Simulation summary

Compound, Symmetry, Method, Static dielectric constant κ, expt.
NZP-type SrTi4(PO4)6, -, r²SCAN, 16.0, -
Hf3N4, R-3m, r²SCAN, 62.1, "Hf3N4 (amorphous): static permittivity = 30 (film, grown by atomic layer deposition)"
monoclinic ordered Ba0.2Ca0.8Se, "C2/m, No. 12", r2SCAN and r2SCAN+rVV10, 11.7, -
tetragonal SrCa2F6, "I4/mmm, No. 139", r²SCAN, 7.2, -
tetragonal Hf2ZrNi4Bi4, "I-42m, No. 121", r²SCAN, 24.3, -
orthorhombic BiCuPtS3, "P212121, No. 19", r²SCAN, 27.7, -
monoclinic K2HAsO4·6H2O, "Cc, No. 9", r²SCAN, 5.2, -
orthorhombic Ba2Sm2Fe4O11, "Cmmm, No. 65", r2SCAN+U and HSE06, 32.5, -
monoclinic Ag2MgZr2F14, "C2/m, No. 12", r2SCAN and HSE06, 7.9, -
triclinic FeV(PO4)2F2, "P-1, No. 2", r2SCAN+U and HSE06, 19.0, -
monoclinic Sb2Te5, "C2/m, No. 12", r2SCAN and r2SCAN+rVV10, 41.8, -
monoclinic SrV2O6, "C2/c, No. 15", r²SCAN, 7.1, -
CuPt-ordered GaAs0.5P0.5, -, r²SCAN, 12.3, -
orthorhombic CaSn2O3, "Pnma, No. 62", r2SCAN and r2SCAN+rVV10, 10.9, -
Mn13Al4Sb2Si2O28, C2/m, r2SCAN+U and HSE06, 10.4, -
tetragonal Cs3SiF7, "P4/mbm, No. 127", r²SCAN, 7.3, -